DFT results

MoP (P-6m2, #187), tungsten diffusing by the vacancy mechanism, on the Mo sublattice, in a pair with one Mo vacancy | DFT-r2SCAN (remark: this method missed its lab check; a structure wasn't relaxed in its final electronic state) | extrinsic diffusion activation energy (fixed vacancy concentration): 4.32 eV